With WC, we obtain for rock-salt LiF (remark: doubtful: the pseudopotential, basis or grid may have caused an error) an effective mass of electrons of 0.85 m₀.
Calculations on rutile GeO₂ with PBE+D3 yield an effective mass of electrons of 0.22 m₀.